{"compound": "tetragonal MnTiSb", "space_group": "P4/nmm", "method": "PBEsol+DMFT", "max. long-lived d moment (PM state) [Bohr magnetons]": 0.300, "largest instantaneous d-shell magnetic moment [Bohr magnetons]": 1.969, "quasi-particle mass in units of the bare band mass": 1.370}
{"compound": "CrPd3", "space_group": "I4/mmm", "system": "-2.4% biaxial strain in the (001) plane", "method": "PBEsol+DMFT", "max. long-lived d moment (PM state) [Bohr magnetons]": 4.002, "largest instantaneous d-shell magnetic moment [Bohr magnetons]": 4.147}